[r2SCAN] θ-CuAl₂ with Mo substituted on Cu sites at the (101)[010] symmetric tilt grain boundary, area per solute atom of 0.92 nm² (remark: not checked against measurements; a lower structure of the clean boundary exists; the solute relaxes over 1 Å off that site): lowest segregation energy, referenced to a substitutional site in bulk CuAl₂ (negative values favour segregation) = -0.26 eV